Computed values

We ran LDA on Li2Ga2SiGe (P-4m2) and found that its density of states within about 0.4 eV of the Fermi level is 0.057 states/eV per atom.
When Nb at the Zr position in HfZr (P-6m2) (doped at 1 in 18, biaxially strained by -3% in the (0001) plane) is calculated with LAK, the density of states within about 0.4 eV of the Fermi level is 0.866 states/eV per atom.
We ran r2SCAN+D4 on CSi3 (P3m1) and found that its density of states within about 0.4 eV of the Fermi level is 0.171 states/eV per atom.
We ran PBEsol on Sc at the Ta position in TiTaC (Imma) (25% Sc doping) and found that its density of states within about 0.4 eV of the Fermi level is 0.572 states/eV per atom.
We ran PBEsol on Ga substituting for Ge in WGeSi (I4mm) (1 in 9) and found that its density of states within about 0.4 eV of the Fermi level is 0.213 states/eV per atom.
We ran PBEsol on Nb3Cd (Pm-3n) and found that its density of states within about 0.4 eV of the Fermi level is 1.317 states/eV per atom.
We ran LDA on a neutral S-on-Se antisite in Ti2S3Se (P3m1) (24-atom cell) (remark: doubtful: the average over energy may be far from the value at the Fermi level itself, and can even change the other way) and found that its density of states within about 0.4 eV of the Fermi level is 0.431 states/eV per atom.
When W2Ge3 (I4/mmm) is calculated with PBE, the density of states within about 0.4 eV of the Fermi level is 0.528 states/eV per atom.
We ran r2SCAN on Mo at the Zr position in Hf3ZrN4 (P4/mmm) (1-in-4 replacement) and found that its density of states within about 0.4 eV of the Fermi level is 0.303 states/eV per atom.
We ran SCAN on Mg2CdPr (Fm-3m) and found that its density of states within about 0.4 eV of the Fermi level is 1.327 states/eV per atom, its spin polarisation near the Fermi level is 75.59 %, its largest spin moment on one atom is 2.210 μB and its energy of mixing from Mg3Pr and Cd3Pr in the Fm-3m structure is -25.60 meV/atom.
When ZnCdO2 (P4/mmm) is calculated with PBEsol, the density of states within about 0.4 eV of the Fermi level is 0.141 states/eV per atom, the shear modulus (Hill average) is 54.12 GPa, the Young's modulus (Hill average) is 146.0 GPa, the energy of mixing from CdO and ZnO in the Fm-3m structure is 105.7 meV/atom, the Poisson's ratio (Hill average) is 0.348 and the longitudinal speed of sound in a polycrystal is 5.543 km/s.
We ran PBEsol on O at the C position (site 2 of 3) in TiNb5C3N3 (Cm) (11.1% O doping) and found that its density of states within about 0.4 eV of the Fermi level is 0.425 states/eV per atom.
We ran rev-vdW-DF2 on Ga at the Si position (next to 2 Ge, 1 Pd and 5 Pt) in Pt3PdGeSi3 (Pm) (8.33% Ga doping) and found that its density of states within about 0.4 eV of the Fermi level is 0.250 states/eV per atom.
We ran rev-vdW-DF2 on Zr at the Hf position (next to 4 N and 2 O) in Hf5N5O2 (C2/m) (1-in-15 replacement) and found that its density of states within about 0.4 eV of the Fermi level is 0.112 states/eV per atom.
When Mg5In2 (C2/m) is calculated with LDA, the density of states within about 0.4 eV of the Fermi level is 0.351 states/eV per atom.
When NaCrN2 (I-42d) is calculated with r2SCAN, the density of states within about 0.4 eV of the Fermi level is 0.256 states/eV per atom, the spin polarisation near the Fermi level is 96.74 % and the largest spin moment on one atom is 1.313 μB.
When O at the N position (site 3 of 3) in Hf4ZrN5 (Immm) (10% O doping) is calculated with PW91, the density of states within about 0.4 eV of the Fermi level is 0.318 states/eV per atom.
We ran r2SCAN on As at the Se position in cubic palladium diselenide (1-in-16 replacement) and found that its density of states within about 0.4 eV of the Fermi level is 0.527 states/eV per atom.
When Sc at the Lu position in B2 LuIr (6.25% Sc doping) is calculated with r2SCAN (remark: doubtful), the density of states within about 0.4 eV of the Fermi level is 0.344 states/eV per atom.
When GeSi2C2Sn (P3m1) is calculated with PBE+D3(BJ), the density of states within about 0.4 eV of the Fermi level is 0.126 states/eV per atom.
When a neutral vacant Ba site in barium ferroniobate (Amm2) (calculated in a cell of 30 atoms) is calculated with PBE (remark: not the ground state), the density of states within about 0.4 eV of the Fermi level is 0.133 states/eV per atom, the spin polarisation near the Fermi level is -0.09 %, the net spin moment of the cell is 12.9 μB and the largest spin moment on one atom is 3.476 μB.
When a neutral vacant Zn site in CaZn2Sb2 (P-3m1) (calculated in a cell of 30 atoms) is calculated with PBEsol, the density of states within about 0.4 eV of the Fermi level is 0.200 states/eV per atom.
We ran PBEsol on As at the Te position (site 2 of 3) in PtSTe (Cm) (1-in-12 replacement) and found that its density of states within about 0.4 eV of the Fermi level is 0.272 states/eV per atom.
We ran revTPSS on a neutral Cu-on-S antisite in lautite (CuAsS) (calculated in a cell of 24 atoms) and found that its density of states within about 0.4 eV of the Fermi level is 0.169 states/eV per atom.
We ran PBE+D3(BJ) on HfNbS4 (P-3m1) and found that its density of states within about 0.4 eV of the Fermi level is 0.344 states/eV per atom.
When a neutral vacant Zr site in ZrNbCN (R3m) (calculated in a cell of 28 atoms) is calculated with LDA, the density of states within about 0.4 eV of the Fermi level is 0.267 states/eV per atom.
We ran PBEsol on ZrTaC2 (R-3m) and found that its density of states within about 0.4 eV of the Fermi level is 0.277 states/eV per atom.
When a neutral vacant C site in ZrHfCN (P4/mmm) (calculated in a cell of 32 atoms) is calculated with PBE, the density of states within about 0.4 eV of the Fermi level is 0.245 states/eV per atom.
We ran LAK on NaAg2 (Fd-3m) and found that its density of states within about 0.4 eV of the Fermi level is 0.270 states/eV per atom.
We ran GFN1-xTB (tight binding) on Bi at the Nb position in a sheet of niobium(IV) selenide (25% Bi doping) and found that its density of states within about 0.4 eV of the Fermi level is 0.927 states/eV per atom.
We ran PBE on vanadium at the Cr position in chromium tetraboride (Immm) (16.7% V doping) and found that its density of states within about 0.4 eV of the Fermi level is 0.171 states/eV per atom.
When a neutral vacant Ta site in TaW2N3 (P-6m2) (calculated in a cell of 24 atoms) is calculated with optB88-vdW, the density of states within about 0.4 eV of the Fermi level is 0.321 states/eV per atom.